Computed values

* O diffusion along the Σ9 (114)[1-10] STGB in bcc W: DFT (r2SCAN) (remark: this method missed its lab check) ΔE for moving the solute from its most stable bulk W site to the segregation site (negative = downhill) -3.14 eV